| Formula | Symmetry | Theory | E$_{form}$ [eV atom⁻¹] |
|---|---|---|---|
| monoclinic Rb$_2$SnTe$_4$ | No. 14 | r²SCAN+rVV10 | -0.71 |